Crystal  Space group  System  Functional  Remark  Result
bare (0001) face of ruthenium  -  isopropoxodimethylaluminium adsorbed on a full inhibitor layer of (dimethylamino)trimethylsilane (bound by SiMe3(NMe2) → SiC5H14N* + ½ H2; 1.9 per nm²), less one molecule per cell,, cell footprint 1.57 nm²  transition-state theory on optB88-vdW//r2SCAN+rVV10  not checked against measurements; with estimated vibrations  Arrhenius desorption activation energy of the intact molecule at 250 °C 2.06 eV; lg(k_des/s⁻¹), molecular desorption, T = 150 °C -4.9; lg(k_des/s⁻¹), molecular desorption, T = 250 °C -0.2; lg(k_des/s⁻¹), molecular desorption, T = 350 °C 3.0
gaseous CrCl2  -  name: chromium dichloride  binary-encounter-Bethe (BEB) theory on Hartree-Fock orbitals with an ωB97M-V threshold  not checked against measurements; Hartree-Fock's electronic state may differ from DFT's  100 eV total electron ionisation (EI) cross-section 9.22 Å²; 200 eV total electron ionisation (EI) cross-section 7.37 Å²; 500 eV total electron ionisation (EI) cross-section 4.39 Å²; 1000 eV total electron ionisation (EI) cross-section 2.69 Å²
O interstitial in amorphous Ga-Zn-O (Ga:Zn = 1:1)  -  site with a peroxide configuration at q = 0, O–Ga = 1.88 Å and O–Zn = 1.99 Å on one O, O–Zn = 1.98 and 1.98 Å on the other  HSE06  a learned potential made the glass; not checked against measurements, and a related check on crystals missed; the RPA puts such levels lower in energy; one site in one model  (0/-2) charge transition level below the CBM 0.99 eV
Pd3Si-terminated Fe2P-type Pd2Si(0001) / 7 atomic planes of N-terminated rock-salt TiN(111) / Pd3Si-terminated Fe2P-type Pd2Si(0001) junction  -  stack listed bottom to top, 3:13:3 surface unit cells, maximum strain 2.6%, twist between close-packed rows of successive crystals 7° then 7°, leads twinned  r2SCAN + Landauer transport  this method missed its lab check on sharp joins of pure metals; an idealized interface  specific resistance 7.21 fΩ m²; ⟨R⟩, average electron reflection probability 77.8 %; Landauer conductance per unit area 0.1080 ×10¹⁵ S/m²
a-Si3N4 slab terminated by NH2 (4.3 nm⁻²) and NH (4.3 nm⁻²)  -  reaction [C6H5S]* + Mo(CO)6 → [C6H5S]Mo(CO)5* + CO at a full inhibitor layer of benzenethiol (bound by PhSH + NH2* → C6H5S* + NH3; 3.4 per nm²), 1.16 nm² surface unit cell, gas-phase pressure of 10 Pa  transition-state theory on optB88-vdW//r2SCAN+rVV10  not checked against measurements; an unconfirmed saddle; its edge-sharing tetrahedra may be unusually reactive; one patch of a glass that a learned potential made; the slab has a lower form; with estimated vibrations  Arrhenius E_a of the reaction from the adsorbed state at 250 °C 2.63 eV; log10 of the surface reaction rate constant relative to the adsorbed state, k in s⁻¹, T = 250 °C -13.2; log10 of the rate constant of the reverse reaction in s⁻¹ at 250 °C 6.7; base-10 logarithm of the reactive sticking coefficient, 250 °C -25.1
bare (111) face of rhodium  -  reaction HfCl4 → HfCl3* + Cl*, 0.99 nm² surface unit cell, gas-phase pressure of 10 Pa  transition-state theory on rev-vdW-DF2//r2SCAN+rVV10  this method missed its lab check on sticking probabilities; its electronic state is in doubt; r2SCAN+rVV10's magnetism here may be an artefact; the product can fall back, so it assumes a further step that takes 1 s  log10 of the site-normalised net rate (s⁻¹) at 150 °C, parallel reactions not considered -0.5; log10 of the site-normalised net rate (s⁻¹) at 250 °C, parallel reactions not considered -0.3; log10 of the site-normalised net rate (s⁻¹) at 350 °C, parallel reactions not considered -0.2; log10 of the site-normalised net rate (s⁻¹) at 450 °C, parallel reactions not considered -0.1
OH-terminated m-HfO2(-111) (terminal OH: 2.3 nm⁻², bridging OH: 2.3 nm⁻²)  -  C atom (in C9H24HfN3; bonded to 2 H, N and C; one of 3 alike) of the adsorbed product of the step O-H* + Hf(NEtMe)4 → O-Hf(NEtMe)3* + HNEtMe, surface concentration Γ = 0.76 nm⁻²  PBEsol ΔSCF on r2SCAN+rVV10 geometries  not checked against measurements; the product may have lower forms  shift in C 1s core binding energy relative to carbon attached to 2 H, N and another C in Hf(NMeEt)4 gas -0.51 eV
gas-phase dissociation SiHEt3 → SiHEt2 + C2H5  -  -  B2GP-PLYP-D3(BJ)//ωB97X-D3(BJ)  not checked against measurements  bond dissociation energy D_0 3.63 eV
Zn substituting for Mo in free-standing monolayer 2H-MoTe2  -  -  dielectric-dependent range-separated hybrid r2SCAN  such values missed their lab check  (+1/0) charge transition level above the VBM 0.44 eV; donor ionization energy (+1/0) 1.47 eV; (+1/0) charge transition level relative to the vacuum level -4.96 eV; acceptor ionization energy (0/-1) 1.10 eV; (0/-1) charge transition level below the CBM 0.81 eV; (0/-1) charge transition level relative to the vacuum level -4.30 eV
bare C54-phase TiSi2(001)  -  surface Ti atom (bonded to H and 8 Si, and to C and Al of the adsorbate; 0.1 Å above the adsorbate-free surface's top heavy atom) beside intact adsorbed AlEt3, surface concentration Γ = 0.64 nm⁻²  PBEsol ΔSCF on r2SCAN+rVV10 geometries  its lab check passed, but had no case like this; the thin slab distorts; the surface is metastable, as it has a lower form  Ti 2p3/2 core-level shift with respect to the substrate line 0.66 eV
wurtzite GaN  P63mc  interstitial Fe, charge +2, spin 2, about Cs symmetry, nucleus: Ga with 4 N at 1.93 to 1.99 Å, 3.91 Å from the atom with the most spin  r2SCAN on HSE06 geometries  the isotropic part lacks core polarization; in a test radical the isotropic part was over 25% off the all-electron value  A_iso(⁶⁹Ga) 23.1 MHz; dipolar hyperfine coupling T(⁶⁹Ga) (A∥ = A_iso + 2T) 2.00 MHz
intermediate in the aqueous oxidation of the Ge-Ge bond of Ge(GeH3)2F-GeH3 (a cluster model of germanium) by HO2⁻  -  3 further explicit waters, etchant at 1 mol/L, multistep oxidation; at this point: adduct  ωB97M-V/SMD//B3LYP-D4  -  Wiberg bond order (WBO) of the germanium–germanium bond to the leaving group 0.95; IAO net charge q(Ge) of the central atom 0.48 e; q_IAO(leaving Ge) 0.27 e; Wiberg bond order of the new Ge–O bond 0.48
Ti(OH)4(H2O)2 + C6H5NO2 = Ti(C6H4NO2)(OH)3(H2O) + 2 H2O (aqueous)  -  ligand, in any protonation state: picolinate  ωB97M-V/SMD//B3LYP-D4 with 12 explicit outer waters  not checked against measurements, and ωB97M-V/SMD's mean absolute error on binding constants is 1.8 log units  log_10 K (25 °C) 10.6; standard reaction Gibbs energy at 25 °C -60.7 kJ/mol
subsurface interstitial Cl under the Ir(111) surface  -  1.7 Cl atoms/nm², most stable site 2.15 to 4.3 Å deep  rev-vdW-DF2  this method missed its lab check on pure metals; a whole plane shifted sideways, so it may depend on the slab's size; metastable, as a structure with a displaced host atom lies over 1 eV lower  E_abs of Cl (gas ref. HCl − 0.5 H2, exothermic negative) 8.15 eV; ΔE vs. Cl(ads) 9.08 eV
an isolated pair of neutral Mn and Tl atoms  -  lowest electronic state found, positive if the Tl end is positive  scalar-relativistic r2SCAN  -  electric dipole moment at an internuclear distance of 1.3 Å -0.47 D; electric dipole moment at an internuclear distance of 1.4 Å -2.42 D; electric dipole moment at an internuclear distance of 1.5 Å -0.77 D; electric dipole moment at an internuclear distance of 1.6 Å -0.78 D; electric dipole moment at an internuclear distance of 1.8 Å -0.88 D; electric dipole moment at an internuclear distance of 2 Å -1.03 D
α-cristobalite SiO2(101) with 4.9 single silanols per nm²  -  N atom (in C6H16NSi; bonded to 2 C and Si; accepting an H bond from O) of the adsorbed product of the step O-H* + SiMe3(NEt2) → O-SiMe2(NEt2)* + CH4, coverage 0.61 per nm²  PBEsol ΔSCF on r2SCAN+rVV10 geometries  not checked against measurements; the product may have lower forms  core-level N 1s binding-energy shift (relative to N bonded to 2 C and Si in gaseous SiMe3(NEt2)) 0.81 eV
bixbyite In2O3  Ia-3  vanadium (V, which isn't a vacancy) on In's site, in its lowest form at each charge  HSE06  the supercell may bias an open shell's anisotropy; not checked against measurements  CTL (+2/+1) referenced to the valence band edge, cell volume changed hydrostatically by -1.5% 1.485 eV; CTL (+2/+1) referenced to the valence band edge, cell volume changed hydrostatically by +1.5% 1.589 eV; E_v-referenced +2/+1 charge-state transition energy at -2% biaxial strain in the (001) plane, most favourable orientation 1.461 eV; E_v-referenced +2/+1 charge-state transition energy at +2% biaxial strain in the (001) plane, most favourable orientation 1.619 eV; defect level E(+2/+1) − E_v in the most stable orientation, uniaxially stressed along [110] to -1% strain 1.531 eV; defect level E(+2/+1) − E_v in the most stable orientation, uniaxially stressed along [110] to +1% strain 1.565 eV
Ge(110), with one H on each top Ge atom  -  etch step (*Ge)(*GeH)2GeF + HF(g) + H2O(g) → (*Ge)(*GeH)GeF2 + *GeH2 + H2O(g) (HF breaking the Ge-Ge chain bond, with H2O as the proton's relay), 1.36 nm² cell  HSE06-D3(BJ)//r2SCAN+rVV10 with a ωB97M-V cluster correction  r2SCAN+rVV10 missed its lab check on barriers  barrier height ΔE‡ above the adsorbed pre-reaction complex 2.65 eV; ΔE_TS vs. isolated reactants 1.77 eV; reverse barrier from the adsorbed products 1.57 eV
F on O's site in amorphous InGaZnO4 of low density (4.75 g/cm³)  -  mean over sites  HSE06  a learned potential made the glass; not checked against measurements; the sites that gave a value needn't be typical  reaction energy E_r for occupying the vacant O site from ½F2 (charge state going from +2 to +1, electron chemical potential at the CBM, negative if downhill) -4.97 eV
water-induced Sn–O bond scission in aqueous Sn(OH)3-OSn(OH)3 (a molecular model of SnO2)  -  hydrolysis in pure H₂O, 2 explicit waters in addition to the reactants  PBE0-D3(BJ)/SMD//B3LYP-D4  this method missed its lab check; rough, as its top isn't a saddle; the metal has fewer neighbors than in many solids, so may react far more easily than its film; the metal may hold too few waters; ωB97M-V's barriers on metals are below measured ones; forms with a further bridge, which can be much lower, were left out  largest free energy barrier at 25 °C measured from the reactants or any preceding minimum 37.6 kJ/mol; base-10 logarithm of the per-bond Eyring rate (s⁻¹) in neat water at 25 °C 6.2
ZrTi2Ni9  R-3m  r2SCAN-optimized geometry  r2SCAN  -  (ρ₀λ)_a, constant mean free path 63.8 ×10⁻¹⁶ Ω m²; ρ₀λ product along c (constant mean free path approximation) 30.6 ×10⁻¹⁶ Ω m²; resistivity-mean free path product ρλ in the constant-λ approximation (from the orientationally averaged conductivity) 46.8 ×10⁻¹⁶ Ω m²
inward diffusion of N at the Mo(111) surface  -  1.9 N atoms/nm², from its most stable site on the surface to that up to 2.15 Å deep  RPBE + harmonic transition-state theory on rescaled rev-vdW-DF2 geometries and vibrations  -  log₁₀[k(200 °C)/s⁻¹] -20.2; log₁₀[k(300 °C)/s⁻¹] -14.4; log₁₀[k(400 °C)/s⁻¹] -10.4
adsorbed SiI3CH2CHCH2 on Co/Si-terminated CoSi(100)  -  -  optB88-vdW//rev-vdW-DF2  the same calculation in rev-vdW-DF2 missed its lab check  E_ads (negative if bound) -2.36 eV; ΔE_form (ref. CH4(g), SiH4(g), HI(g), H2(g)) -1.65 eV
gaseous GaCl3(NCMe)  -  name: (acetonitrile)trichlorogallium  ωB97X-D3(BJ)  -  zero point energy (ZPE) 1.401 eV
intermediate of the gas-phase ligand exchange CoCp(CO)2 + AlH3 → CoH(CO)2 + AlH2Cp  -  total spin 0, having both the existing and the new bonds  PW6B95-D3(BJ)//ωB97X-D3(BJ)  not checked against measurements  ΔH_298 with respect to the isolated reactants -4.3 kJ/mol
elementary step SiCl2F2* + * → SiCl2F* + F* on Mo5Si3(110) with Si termination  -  -  rev-vdW-DF2  -  Si-F bond length in the transition state (breaking bond) 1.72 Å; transition-state imaginary-mode wavenumber with immobile slab atoms, sign dropped 88 1/cm; net Bader charge on the adsorbate in the activated complex -0.37 e; ZPE difference between transition state and initial state -0.04 eV
AlAs  -  rhodium on the aluminum site (Rh_Al)  HSE06  -  nearest-neighbour Rh–As distance, charge state 0 2.38 Å; off-centre displacement of the Rh atom at charge 0 0.26 Å; nearest-neighbour Rh–As distance, charge state -1 2.44 Å; off-centre displacement of the Rh atom at charge -1 0.03 Å; nearest-neighbour Rh–As distance, charge state -2 2.41 Å; off-centre displacement of the Rh atom at charge -2 0.24 Å
amorphous indium-zinc oxide (1:3 In:Zn)  -  Zn atom (bonded to 4 O; 3.41 Å from the defect) at an O vacancy holding two H (charge +2; as one H on metal and a hydroxyl; the missing O was bonded to 2 In and 2 Zn; nearest metals Zn at 1.8 Å, Zn at 2.3 Å, In at 2.5 Å, In at 2.6 Å and Zn at 2.8 Å)  r2SCAN  not checked against measurements; a learned potential made the glass; without the cell's charged background, about 0.2 eV higher per unit of positive charge; with the core hole its sign may differ  initial-state contribution to the Zn 1s binding energy shift from the average over Zn atoms in the defect-free film 0.33 eV; initial-state Zn 1s core-level shift (CLS) from the same atom's binding energy in the pristine structure 0.14 eV
baddeleyite (ZrO2)  -  interstitial tin (Sn_i), at the lowest point of the migration energy curve  DD-r2SCAN  not checked against measurements  charge-state +4 relaxation volume, Fermi level pinned to the valence band edge 14.6 Å³; relaxation volume (charge state +4, electron reservoir at the CBM) 15.8 Å³
P21/c monoclinic Hf0.5Zr0.5O2 with cation-site V (6.25%) and anion-site N (3.12%)  -  zero stress, one Hf15Zr15V2O62N2 special quasirandom structure (SQS)  r2SCAN+rVV10  -  mean Born charge of vanadium 4.47 e; mean Born charge of hafnium 5.23 e; mean Born charge of zirconium 5.31 e; mean Born charge of oxygen -2.62 e; mean Born charge of nitrogen -2.10 e
gas-phase dissociation AsH2(NMe2) → AsH(NMe2) + H  -  -  ωB97M-V//ωB97X-D3(BJ)  not checked against measurements  bond dissociation energy D_0 2.84 eV
CH2CCH* dissociation into CH2C* and CH* on the N/Ti-terminated TiN(100) surface  -  -  harmonic transition-state theory on optB88-vdW//rev-vdW-DF2  the same calculation in rev-vdW-DF2 missed its lab check on barriers  log10 k_fwd (s⁻¹) at 200 °C -10.7; log10 k_fwd (s⁻¹) at 300 °C -6.8; log10 k_fwd (s⁻¹) at 400 °C -4.1; log10 of the backward rate constant in site⁻¹ s⁻¹ at 300 °C and unit coverages 9.1